Simulation summary

CuSn₄AuBi₄ (C2), +2.4% equibiaxial strain in (001) | PBE | D(E) averaged from about 0.2 eV below to about 0.2 eV above EF 0.555 states/eV per atom | E_strained − E_unstrained 6.947 meV per atom | avg. in-plane stress (+ = tension) 1.531 GPa
RuPd2NiSi4 (Pm) | LDA | D(E) averaged from about 0.2 eV below to about 0.2 eV above EF 0.264 states/eV per atom
Hf₄NbN₅ (I4/mmm), +1.2% equibiaxial strain in (100) | PBE (remark: doubtful) | D(E) averaged from about 0.2 eV below to about 0.2 eV above EF 0.342 states/eV per atom
Ti (Im-3m) | WC | D(E) averaged from about 0.2 eV below to about 0.2 eV above EF 2.310 states/eV per atom | average Fermi velocity 2.967 10⁵ m/s
hcp yttrium (P6₃/mmc), under 6 GPa pressure | revPBE | D(E) averaged from about 0.2 eV below to about 0.2 eV above EF 1.788 states/eV per atom
ordered Ta₀.₈Nb₀.₂N (Amm2), -2% equibiaxial strain in (001) | PBE | D(E) averaged from about 0.2 eV below to about 0.2 eV above EF 0.045 states/eV per atom | E_strained − E_unstrained 22.14 meV per atom | avg. in-plane stress (+ = tension) -16.61 GPa
CdPtAs₂ (R3m), lattice fixed to that of MgPtAs₂ | PBEsol | D(E) averaged from about 0.2 eV below to about 0.2 eV above EF 0.543 states/eV per atom | average Fermi velocity 5.946 10⁵ m/s
ordered TaW₀.₅Mo₁.₅ (Amm2), sheared by +2.25% between the [001] and [100] axes | r²SCAN+rVV10 | D(E) averaged from about 0.2 eV below to about 0.2 eV above EF 0.480 states/eV per atom
ordered Ta₀.₅Nb₀.₅O₂ (Cmmm), under 6 GPa pressure | PBE | D(E) averaged from about 0.2 eV below to about 0.2 eV above EF 0.494 states/eV per atom
cubic Laves phase SrAl₂ | revTPSS | D(E) averaged from about 0.2 eV below to about 0.2 eV above EF 0.504 states/eV per atom
perovskite Ti₃AlC | WC | D(E) averaged from about 0.2 eV below to about 0.2 eV above EF 0.585 states/eV per atom
ordered Co₂Hf₀.₅Zr₀.₅Si₂ (C2/m) | WC | D(E) averaged from about 0.2 eV below to about 0.2 eV above EF 0.539 states/eV per atom
WNbTe₄, sheet | WC | D(E) averaged from about 0.2 eV below to about 0.2 eV above EF 0.674 states/eV per atom
SnTiC2 (R-3m) | PBEsol | D(E) averaged from about 0.2 eV below to about 0.2 eV above EF 0.215 states/eV per atom | average Fermi velocity 5.111 10⁵ m/s
TiPdGe2 (Pmn21) | AM05 | D(E) averaged from about 0.2 eV below to about 0.2 eV above EF 0.353 states/eV per atom
CoNi2Cu3Sn2 (Pm) | r²SCAN | D(E) averaged from about 0.2 eV below to about 0.2 eV above EF 0.572 states/eV per atom
CuAlCr₂Se₆ (R3) | PBE | D(E) averaged from about 0.2 eV below to about 0.2 eV above EF 0.549 states/eV per atom | DOS spin polarization near EF 51.39 % | maximum atom-resolved spin moment 2.671 Bohr magnetons
AgInTe2 (R3m), -1.6% biaxial strain in the (11-20) plane | PBEsol | D(E) averaged from about 0.2 eV below to about 0.2 eV above EF 0.460 states/eV per atom | average Fermi velocity 6.233 10⁵ m/s | E_strained − E_unstrained 1.952 meV per atom | avg. in-plane stress (+ = tension) -0.856 GPa
epsilon-iron | PBEsol | D(E) averaged from about 0.2 eV below to about 0.2 eV above EF 1.207 states/eV per atom | average Fermi velocity 3.713 10⁵ m/s | E − E_bcc -7.78 meV per atom | polycrystalline shear modulus in the Voigt-Reuss-Hill approximation 207.9 GPa | VRH-averaged elastic modulus E 516.0 GPa [lab value: Fe (ferrite, Im-3m): Young's modulus = 206 GPa; Fe (α, Im-3m): shear modulus = 82 GPa (293 K)]
Ba₂AgAuSb₂ (P6̄m2), lattice fixed to that of Ba₂AgAuBi₂ | PBE (remark: doubtful) | D(E) averaged from about 0.2 eV below to about 0.2 eV above EF 0.029 states/eV per atom
FeI2, sheet, -2.4% biaxial strain in its plane | PBE | D(E) averaged from about 0.2 eV below to about 0.2 eV above EF 1.000 states/eV per atom | DOS spin polarization near EF -99.43 % | maximum atom-resolved spin moment 3.430 Bohr magnetons | E_strained − E_unstrained 7.252 meV per atom | avg. in-plane σ2D (tension > 0) -1.110 N/m
Pb₂HgS₂Te (I4mm) | PBE | D(E) averaged from about 0.2 eV below to about 0.2 eV above EF 0.328 states/eV per atom
YTi₂Sn₂Sb (P4mm), under 2 GPa pressure | LDA | D(E) averaged from about 0.2 eV below to about 0.2 eV above EF 0.912 states/eV per atom
Al₂PdAu (Fm3̄m) | r²SCAN+rVV10 | D(E) averaged from about 0.2 eV below to about 0.2 eV above EF 0.196 states/eV per atom | average Fermi velocity 13.18 10⁵ m/s | polycrystalline shear modulus in the Voigt-Reuss-Hill approximation 42.04 GPa | VRH-averaged elastic modulus E 116.2 GPa | C11 186.9 GPa | C12 153.2 GPa
SnCdSSe (Pm), on the lattice of SnGeSSe | LDA | D(E) averaged from about 0.2 eV below to about 0.2 eV above EF 0.083 states/eV per atom
YCuAl (P6̄2m) | PBEsol | D(E) averaged from about 0.2 eV below to about 0.2 eV above EF 0.600 states/eV per atom
In₂CO (P4/mmm), -2% equibiaxial strain in (001) | PBE (remark: doubtful) | D(E) averaged from about 0.2 eV below to about 0.2 eV above EF 0.157 states/eV per atom
ordered Hf₀.₂₅Ti₀.₇₅N (C2/m), -2% equibiaxial strain in (100) | r²SCAN | D(E) averaged from about 0.2 eV below to about 0.2 eV above EF 0.393 states/eV per atom | E_strained − E_unstrained 14.37 meV per atom | avg. in-plane stress (+ = tension) -11.49 GPa
CuAl (P3m1) | LDA | D(E) averaged from about 0.2 eV below to about 0.2 eV above EF 0.294 states/eV per atom
NbMoTe₄, sheet | r²SCAN+SOC | D(E) averaged from about 0.2 eV below to about 0.2 eV above EF 0.614 states/eV per atom
MoWN2 (Pmm2) | AM05 | D(E) averaged from about 0.2 eV below to about 0.2 eV above EF 0.499 states/eV per atom | average Fermi velocity 5.533 10⁵ m/s
Ir2PtPdSi4 (Pm), +1.6% biaxial strain in the (001) plane | PBEsol | D(E) averaged from about 0.2 eV below to about 0.2 eV above EF 0.167 states/eV per atom | E_strained − E_unstrained 7.663 meV per atom | avg. in-plane stress (+ = tension) 5.295 GPa